DFT results

compound, system, theory, remark, transition-state energy relative to the adsorbed reactant [eV], energy of the activated complex relative to the reactant in the gas phase [eV]
the reaction CH3CH2OH* → CH3CHOH* + H* on Ir(111) precovered with 3.1 acac per nm², "1.61 nm² cell, acac: acetylacetonate", r²SCAN+rVV10//rev-vdW-DF2, the same calculation in rev-vdW-DF2 missed its lab check on clean surfaces' barriers; the layer has a lower arrangement that the search missed; the search may have missed a lower arrangement of the layer, 0.95, 0.23